Boltzmann equation in the hybrid HSE06 run on Tm2PtN2 (I4/mmm) (remark: without scattering by electrons; metallic, and in good metals electrons carry most of the heat; the lattice part leaves out scattering by electrons, so may be too high) finished: ratio of the best direction's lattice thermal conductivity to the worst's at 300 K by the Boltzmann equation in HSE06 = 1.13, lattice thermal conductivity in its worst direction at 300 K by the Boltzmann equation in HSE06 = 12.69 W/(m K), mean lattice thermal conductivity in HSE06 at 300 K = 13.8 W/(m K)
Boltzmann equation in the hybrid HSE06 run on ThHf2N4 (Cmcm) (remark: k-mesh untested) finished: ratio of the best direction's lattice thermal conductivity to the worst's at 300 K by the Boltzmann equation in HSE06 = 1.67, lattice thermal conductivity in HSE06 at 300 K in the worst direction = 7.10 W/(m K), mean lattice thermal conductivity at 300 K by the Boltzmann equation in HSE06 = 8.73 W/(m K)
Boltzmann equation in the hybrid HSE06 run on Y4Ga2O (P21/m) (remark: without scattering by electrons; metallic, and in good metals electrons carry most of the heat; the lattice part leaves out scattering by electrons, so may be too high) finished: ratio of the best direction's lattice thermal conductivity to the worst's at 300 K by the Boltzmann equation in HSE06 = 1.50, lattice thermal conductivity in HSE06 at 300 K in the worst direction = 2.26 W/(m K), mean lattice thermal conductivity at 300 K by the Boltzmann equation in HSE06 = 2.74 W/(m K)
Boltzmann equation in the hybrid HSE06 run on Zn2Mn2Nb2O9 (P-3c1) (remark: without scattering by spins) finished: ratio of the best direction's lattice thermal conductivity to the worst's at 300 K by the Boltzmann equation in HSE06 = 1.17, lattice thermal conductivity in its worst direction at 300 K by the Boltzmann equation in HSE06 = 2.00 W/(m K), mean lattice thermal conductivity at 300 K by the Boltzmann equation in HSE06 = 2.12 W/(m K), mean lattice thermal conductivity in HSE06 at 300 K in grains of 50 nm = 1.8 W/(m K)
Boltzmann equation in the hybrid HSE06 run on Cu3ZnV4O14 (P1) (remark: without scattering by spins) finished: ratio of the best direction's lattice thermal conductivity to the worst's at 300 K by the Boltzmann equation in HSE06 = 2.37, lattice thermal conductivity in its worst direction at 300 K by the Boltzmann equation in HSE06 = 0.97 W/(m K), mean lattice thermal conductivity in HSE06 at 300 K = 1.79 W/(m K)
Boltzmann equation in the hybrid HSE06 run on Y4C2F (Imma) (remark: without scattering by electrons; metallic, and in good metals electrons carry most of the heat; the lattice part leaves out scattering by electrons, so may be too high) finished: ratio of the best direction's lattice thermal conductivity to the worst's at 300 K by the Boltzmann equation in HSE06 = 1.16, lattice thermal conductivity in its worst direction at 300 K by the Boltzmann equation in HSE06 = 1.52 W/(m K), mean lattice thermal conductivity in HSE06 at 300 K = 1.64 W/(m K)
Boltzmann equation in the hybrid HSE06 run on AgIn3As2Te2 (P-4m2) (remark: k-mesh untested) finished: ratio of the best direction's lattice thermal conductivity to the worst's at 300 K by the Boltzmann equation in HSE06 = 1.92, lattice thermal conductivity in its worst direction at 300 K by the Boltzmann equation in HSE06 = 1.83 W/(m K), mean lattice thermal conductivity in HSE06 at 300 K = 2.96 W/(m K)
Boltzmann equation in the hybrid HSE06 run on Gd5Y3O12 (I212121) (remark: without scattering by spins) finished: ratio of the best direction's lattice thermal conductivity to the worst's at 300 K by the Boltzmann equation in HSE06 = 1.04, lattice thermal conductivity in HSE06 at 300 K in the worst direction = 9.02 W/(m K), mean lattice thermal conductivity at 300 K by the Boltzmann equation in HSE06 = 9.27 W/(m K)
Boltzmann equation in the hybrid HSE06 run on MgV4O10 (P-1) (remark: without scattering by spins) finished: ratio of the best direction's lattice thermal conductivity to the worst's at 300 K by the Boltzmann equation in HSE06 = 1.50, lattice thermal conductivity in its worst direction at 300 K by the Boltzmann equation in HSE06 = 5.44 W/(m K), mean lattice thermal conductivity in HSE06 at 300 K = 6.99 W/(m K)
Boltzmann equation in the hybrid HSE06 run on CaFe3O5 (Cmcm) (remark: without scattering by spins) finished: ratio of the best direction's lattice thermal conductivity to the worst's at 300 K by the Boltzmann equation in HSE06 = 1.80, lattice thermal conductivity in HSE06 at 300 K in the worst direction = 3.72 W/(m K), mean lattice thermal conductivity at 300 K by the Boltzmann equation in HSE06 = 4.91 W/(m K)
Boltzmann equation in the hybrid HSE06 run on Lu2GeTe (R-3m) (remark: without scattering by electrons; metallic, and in good metals electrons carry most of the heat; the lattice part leaves out scattering by electrons, so may be too high) finished: ratio of the best direction's lattice thermal conductivity to the worst's at 300 K by the Boltzmann equation in HSE06 = 1.19, lattice thermal conductivity in its worst direction at 300 K by the Boltzmann equation in HSE06 = 8.93 W/(m K), mean lattice thermal conductivity in HSE06 at 300 K = 10.08 W/(m K)
Boltzmann equation in the hybrid HSE06 run on orthorhombic CrVO4 (Cmcm) (remark: without scattering by spins) finished: ratio of the best direction's lattice thermal conductivity to the worst's at 300 K by the Boltzmann equation in HSE06 = 1.12, lattice thermal conductivity in its worst direction at 300 K by the Boltzmann equation in HSE06 = 26.73 W/(m K), mean lattice thermal conductivity at 300 K by the Boltzmann equation in HSE06 = 28.35 W/(m K)